formula & symmetry & case & functional & remark & result \\
\hline
CsCl-type NbRu & - & - & GGA-PBEsol & without LO-TO splitting & highest zone-center phonon frequency 134 cm-1 \\
trigonal InGa$_3$Se$_3$S & P3m1, trigonal & -1% isotropic strain within the (0001) plane & r2SCAN+D3(BJ) & - & lattice constant a 3.732 Å; lattice constant c 16.28 Å; density 5.013 g/cm³; mean distance to the nearest neighbour 2.460 Å; shortest distance from Ga to its first shell of neighbours 2.378 Å; longest distance from Ga to its first shell of neighbours 2.610 Å \\